Crystal  Case  Theory  Remark  NQCC C_Q for ¹⁷O [MHz]
amorphous InGaZnO4 cooled from the melt at 270 K/ps  O atom (bonded to 3 In; 3.74 Å from the defect) at an O vacancy holding one H (charge -1; as H on metal; the missing O was bonded to 2 In and 1 Ga; nearest metals Zn at 1.5 Å, In at 1.9 Å, Zn at 2.1 Å, Zn at 2.6 Å and Ga at 3.0 Å)  LAK on r2SCAN geometries  such values missed their lab check; a learned potential made the glass; metals trap two of the electrons, and in HSE06 such forms are almost never as stable as charge +1; includes a lasting rearrangement of the glass  4.58